Calculated properties

r²SCAN+rVV10 gives the reaction Si-CH3 + H2S → Si-SH + CH4 of one molecule with one Si-CH3 bond in amorphous carbon-doped silicon oxide (SiCOH) with a methyl/Si molar ratio of two thirds (represented by Si₂₇C₁₈O₄₅H₅₄) (one bond chosen for product stability, 1.84 Å long, coordination 3 O + 1 C at the attacked Si and 3 H + 1 Si at the leaving C, angles to the bond at that C 110°, 111°, 111°) (remark: the glass is a bond-switching model) a calculated Γ-point band gap of the cell before the molecule is introduced of 6.12 eV, a calculated Eg(Γ) of the cell in the reactant complex of 5.22 eV, a calculated zone-centre energy gap of the cell at the reaction's saddle point of 4.45 eV and a calculated supercell band gap at Γ in the product state of 5.35 eV. r2SCAN predicts that an interstitial H defect in a metal/orthorhombic Hf₀.₅Zr₀.₅O₂/metal sandwich with W(001) as both electrodes (d = 1.5 Å from the electrode's outermost plane, interface 2, 7.5×10¹³ cm^-2) (remark: one site in one model; not checked against measurements) has a defect formation energy, EF set by the metal electrode, μ from the total energy of the H₂ molecule of -0.86 eV.